DFT results

With r2SCAN, we obtain for yttrium substituting for hafnium paired with fluorine substituting for oxygen in m-hafnium oxide an E(0/−) - E_VBM of 4.79 eV.
Calculations on Li on Ca's site in CaH2P2O7 [C2/c] with HSE06 (remark: further charges may be stable) yield an E(0/−) - E_VBM of 1.37 eV and an E_CBM - E(0/−) of 6.33 eV.
With r2SCAN+rVV10 with HSE06 band edges, we obtain for the arsenic vacancy in CuAsO4 [No. 12] (remark: further charges may be stable) an E(+/0) - E_VBM of 0.90 eV, an E_CBM - E(+/0) of 1.25 eV, an E(0/−) - E_VBM of 1.58 eV and an E_CBM - E(0/−) of 0.57 eV.
With DD-RSH-CAM, we obtain for the copper vacancy in Ga3CuAs2Te2 [No. 115] an E(0/−) - E_VBM of 0.04 eV and an E_CBM - E(0/−) of 1.11 eV.
With HSE06, we obtain for Co on Zn's site in CuZn2AlTe4 [I-42m] an E(0/−) - E_VBM of 1.36 eV and an E_CBM - E(0/−) of 0.90 eV.
Calculations on the magnesium self-interstitial in ZnMg2N2 [No. 139] with r2SCAN with HSE06 band edges (remark: further charges may be stable) yield an E(2+/+) - E_VBM of 1.18 eV, an E_CBM - E(2+/+) of 0.15 eV and an E_CBM - E(+/0) of 0.04 eV.
With HSE06, we obtain for carbon substituting for oxygen in kotoite (magnesium orthoborate) (4g site at (0.25, 0.68, 0)) (remark: further charges may be stable) an E(+/0) - E_VBM of 2.38 eV, an E_CBM - E(+/0) of 4.89 eV, an E(0/−) - E_VBM of 3.04 eV, an E_CBM - E(0/−) of 4.22 eV, an E(−/2−) - E_VBM of 5.67 eV and an E_CBM - E(−/2−) of 1.59 eV.
Calculations on the molybdenum vacancy in 3R-molybdenum ditelluride [No. 160] with r2SCAN+rVV10 with HSE06 band edges (remark: further charges may be stable) yield an E(+/0) - E_VBM of 0.30 eV, an E_CBM - E(+/0) of 0.95 eV, an E(0/−) - E_VBM of 0.57 eV, an E_CBM - E(0/−) of 0.68 eV, an E(−/2−) - E_VBM of 0.79 eV and an E_CBM - E(−/2−) of 0.45 eV.
With HSE06, we obtain for nitrogen substituting for oxygen in lead hydroxyiodide [No. 62] an E(2+/+) - E_VBM of 0.65 eV, an E_CBM - E(2+/+) of 3.03 eV, an E(+/−) - E_VBM of 0.93 eV and an E_CBM - E(+/−) of 2.75 eV.
With r2SCAN+rVV10 with HSE06 band edges, we obtain for aluminum substituting for magnesium in InMg2AgSe4 [No. 121] an E(+/0) - E_VBM of 2.18 eV and an E_CBM - E(+/0) of 0.04 eV.
With r2SCAN, we obtain for magnesium substituting for aluminum paired with germanium substituting for aluminum in alpha-alumina [No. 167] (remark: some electrons of Ge_Al–Mg_Al(-3) may be the host's own; some electrons of Ge_Al–Mg_Al(-4) may be the host's own) an E(3−/4−) - E_VBM of 7.38 eV.
With r2SCAN with HSE06 band edges, we obtain for silicon substituting for aluminum in T2-Al2MgC2 [No. 164] an E(+/0) - E_VBM of 2.48 eV and an E_CBM - E(+/0) of 0.01 eV.
With HSE06, we obtain for an iron interstitial paired with a substitutional aluminum dopant in diamond cubic silicon [No. 227] (remark: at or just beyond a band edge in HSE06) an E(0/−) - E_VBM of 1.21 eV and an E_CBM - E(0/−) of -0.07 eV.
With r2SCAN+rVV10 with HSE06 band edges, we obtain for Cd vacancy in Cd2Sn2AsP3 [C2] (remark: further charges may be stable) an E(0/2−) - E_VBM of 0.45 eV and an E_CBM - E(0/2−) of 0.51 eV.
Calculations on the tellurium vacancy in Zn2TeSe [No. 122] with DD-RSH-CAM yield an E(2+/0) - E_VBM of 1.36 eV, an E_CBM - E(2+/0) of 1.44 eV, an E(0/2−) - E_VBM of 2.15 eV and an E_CBM - E(0/2−) of 0.65 eV.
With r2SCAN with HSE06 band edges, we obtain for magnesium substituting for copper in SnCdCu2Se2S2 [No. 42] an E(+/0) - E_VBM of 0.85 eV and an E_CBM - E(+/0) of 0.01 eV.